Rh3Au5 (space group I-4m2)
functional: PBEsol+DMFT
largest lasting moment of a d shell in the paramagnet: 0.283 μB
largest instantaneous moment of a d shell: 1.269 μB
mass enhancement of the quasiparticles: 1.296